Computed values

| Compound | System | Method | Remark | Thermochemical reaction threshold ΔE(0 K) [eV] |
|---|---|---|---|---|
| gas-phase ion-pair formation e⁻ + MeCH=NH → HCNH⁺ + CH3⁻ + e⁻ | parent molecule: ethanimine | B2GP-PLYP-D3(BJ)//ωB97X-D3(BJ) | not checked against measurements | 10.78 |
| the gas-phase dissociative electron attachment e⁻ + SiCl2(NCO) → SiCl2⁻ + NCO | - | B2GP-PLYP-D3(BJ)//ωB97X-D3(BJ) | not checked against measurements | 2.14 |
| gas-phase dissociative electron attachment e⁻ + W(NtBu)(NMe2)2 → W(NtBu)(NMe2)⁻ + NMe2 | - | PBE0-D3(BJ)//ωB97X-D3(BJ) | not checked against measurements; a ground state's spin is unsure | 2.98 |
| electron-induced dipolar dissociation of gaseous GaClBr into Cl⁻ and GaBr⁺ | - | CCSD(T)//ωB97X-D3(BJ) | not checked against measurements | 8.12 |
| gas-phase reaction e + TiH₃Cl → TiH₃ + Cl⁺ + 2e | - | ωB97M-V//ωB97X-D3(BJ) | not checked against measurements | 17.32 |
| the gas-phase dissociative electron attachment e⁻ + EtC≡CEt → CH3CH2CC⁻ + C2H5 | parent molecule: 3-hexyne | PBE0-D3(BJ)//ωB97X-D3(BJ) | not checked against measurements | 2.57 |
| gas-phase dissociative electron attachment e⁻ + ZnEt(OSiH3) → ZnEt⁻ + SiH3O | - | r2SCAN-D4//ωB97X-D3(BJ) | not checked against measurements | 3.75 |
| gas-phase dissociative electron attachment e⁻ + MeNHNH2 → NH2NHCH2 + H⁻ | parent molecule: methylhydrazine | CCSD(T)//ωB97X-D3(BJ) | not checked against measurements | 3.22 |